Simulation summary

MgSnS₂, freestanding sheet, uniaxially strained by +4% along a shortest lattice vector, transverse dimensions unchanged by r2SCAN meta-GGA (remark: doubtful) → ionization energy 6.33 eV